[DFT-LDA] Au2YMg in No. 194, silver incorporated on the magnesium sublattice, 1 of 8 replaced: average DOS within approximately ±0.4 eV of the Fermi level = 0.529 states/eV per atom
[DFT (PBEsol)] ordered W0.5Mo0.5Si0.5Ge1.5 in No. 38: average DOS within approximately ±0.4 eV of the Fermi level = 0.227 states/eV per atom